tantalum disulphide (TaS$_2$), freestanding sheet by LDA (VWN) -> electronic DOS in a window of about ±0.2 eV centered on the Fermi energy 0.754 states/eV per atom
niobium(IV) selenide (NbSe$_2$), freestanding sheet, double layer, interlayer rotation 180°, Se–Se eclipsed across the interface by SCAN -> electronic DOS in a window of about ±0.2 eV centered on the Fermi energy 0.857 states/eV per atom
tantalum(IV) selenide (TaSe$_2$), freestanding sheet, bilayer, parallel stacking, Se over Se by PBEsol -> electronic DOS in a window of about ±0.2 eV centered on the Fermi energy 0.792 states/eV per atom
niobium(IV) sulfide (NbS$_2$), freestanding sheet, bilayer, parallel stacking, S over S by PBE+D3(BJ) -> electronic DOS in a window of about ±0.2 eV centered on the Fermi energy 0.838 states/eV per atom, interlayer binding energy of the bilayer 0.377 J m⁻²
TaSSe, freestanding sheet, parallel bilayer, Se-on-Ta stacking by LDA -> electronic DOS in a window of about ±0.2 eV centered on the Fermi energy 0.779 states/eV per atom
VSSe, freestanding sheet by LDA (remark: doubtful) -> electronic DOS in a window of about ±0.2 eV centered on the Fermi energy 0.889 states/eV per atom
CdSiSeTe$_2$, freestanding sheet by rSCAN (remark: doubtful) -> electronic DOS in a window of about ±0.2 eV centered on the Fermi energy 0.343 states/eV per atom
TiSSe, freestanding sheet, double layer, interlayer rotation 180°, S at the Se top site by rev-vdW-DF2 -> electronic DOS in a window of about ±0.2 eV centered on the Fermi energy 0.221 states/eV per atom, interlayer binding energy of the bilayer 0.260 J m⁻²
vanadium(IV) sulfide (VS$_2$), freestanding sheet, double layer, interlayer rotation 180°, S–S eclipsed across the interface by PBEsol -> electronic DOS in a window of about ±0.2 eV centered on the Fermi energy 0.709 states/eV per atom, spin polarization near the Fermi level -14.94 %, max. atomic spin moment m$_s$ 0.487 μ_B
NbOS, sheet by PBE+D3(BJ) -> electronic DOS in a window of about ±0.2 eV centered on the Fermi energy 1.199 states/eV per atom
SnTe2, sheet, two layers, parallel, Te over a deeper Te by r2SCAN+D3(BJ) (remark: doubtful) -> electronic DOS in a window of about ±0.2 eV centered on the Fermi energy 0.388 states/eV per atom
HfSTe, sheet, two layers, parallel, S over a hollow by LDA -> electronic DOS in a window of about ±0.2 eV centered on the Fermi energy 0.370 states/eV per atom
NbSeTe, sheet, two layers, parallel, Se over a hollow by LDA -> electronic DOS in a window of about ±0.2 eV centered on the Fermi energy 0.981 states/eV per atom
In$_2$GaSe$_4$, freestanding sheet, double layer, interlayer rotation 180°, Se–Se eclipsed across the interface by LDA -> electronic DOS in a window of about ±0.2 eV centered on the Fermi energy 0.436 states/eV per atom
indium sesquitelluride (In$_2$Te$_3$), freestanding sheet by rVV10 -> electronic DOS in a window of about ±0.2 eV centered on the Fermi energy 0.411 states/eV per atom
vanadium(IV) telluride (VTe$_2$), freestanding sheet, 2L, θ = 180°, Te-over-hollow registry by rev-vdW-DF2 (remark: doubtful) -> electronic DOS in a window of about ±0.2 eV centered on the Fermi energy 0.339 states/eV per atom, spin polarization near the Fermi level -25.11 %
SnSTe, sheet, two layers, turned 180°, Te over S by rev-vdW-DF2 -> electronic DOS in a window of about ±0.2 eV centered on the Fermi energy 0.452 states/eV per atom, interlayer binding energy of the bilayer 0.209 J m⁻²
ZrTiBr$_2$, freestanding sheet by r2SCAN -> electronic DOS in a window of about ±0.2 eV centered on the Fermi energy 0.563 states/eV per atom
TiS2, sheet, two layers, turned 180°, S over S by PBE -> electronic DOS in a window of about ±0.2 eV centered on the Fermi energy 0.139 states/eV per atom
NbSSe, sheet, two layers, turned 180°, Se over S by PBE+D3(BJ) -> electronic DOS in a window of about ±0.2 eV centered on the Fermi energy 0.901 states/eV per atom, interlayer binding energy of the bilayer 0.391 J m⁻²
zirconium(IV) telluride (ZrTe$_2$), freestanding sheet, double layer, interlayer rotation 180°, Te–Te eclipsed across the interface by optB88-vdW -> electronic DOS in a window of about ±0.2 eV centered on the Fermi energy 0.287 states/eV per atom
HgGeSe$_2$, freestanding sheet, double layer, interlayer rotation 180°, Se at the Hg top site by rev-vdW-DF2 -> electronic DOS in a window of about ±0.2 eV centered on the Fermi energy 0.171 states/eV per atom, interlayer binding energy of the bilayer 0.287 J m⁻²
TiSeTe, freestanding sheet, bilayer, parallel stacking, Se over Se by PBE+D3(BJ) -> electronic DOS in a window of about ±0.2 eV centered on the Fermi energy 0.426 states/eV per atom, interlayer binding energy of the bilayer 0.553 J m⁻²
NiSO, sheet, two layers, turned 180°, O over Ni by LDA -> electronic DOS in a window of about ±0.2 eV centered on the Fermi energy 0.393 states/eV per atom
Al2GeI2, sheet, two layers, turned 180°, I over I by PBE+D3(BJ) -> electronic DOS in a window of about ±0.2 eV centered on the Fermi energy 0.213 states/eV per atom, interlayer binding energy of the bilayer 0.190 J m⁻²
PtClBr, freestanding sheet, double layer, interlayer rotation 180°, Br at the Pt top site by PW91 -> electronic DOS in a window of about ±0.2 eV centered on the Fermi energy 2.027 states/eV per atom
FeBr2, sheet, two layers, parallel, Br over a deeper Br by r2SCAN+rVV10 -> electronic DOS in a window of about ±0.2 eV centered on the Fermi energy 0.840 states/eV per atom, spin polarization near the Fermi level -100 %, max. atomic spin moment m$_s$ 3.579 μ_B, interlayer binding energy of the bilayer 0.210 J m⁻²
NbNBr, freestanding sheet, parallel bilayer, Br-on-Nb stacking by LDA -> electronic DOS in a window of about ±0.2 eV centered on the Fermi energy 1.294 states/eV per atom
Al2PbGeI2, sheet, two layers, turned 180°, I over Al by PBE+D3(BJ) -> electronic DOS in a window of about ±0.2 eV centered on the Fermi energy 0.342 states/eV per atom, interlayer binding energy of the bilayer 0.275 J m⁻²